{"compound": "Al1 Ba1 Cu2", "space_group": "R-3m", "method": "r²SCAN", "energy of formation [eV/atom]": -0.22}
{"compound": "Cu1 O8 P2 V1(10-1) surface", "space_group": "P21/m", "method": "r²SCAN", "adsorption energy of CO on a metal or metalloid ion [eV]": -0.63}
{"compound": "La2 O6 Ti1 V1", "space_group": "P21/c", "method": "r²SCAN", "energy of formation [eV/atom]": -3.45}
{"compound": "B2 K1 O6 Ta1", "space_group": "Cmc21", "method": "PBEsol", "calculated band gap [eV]": 4.71}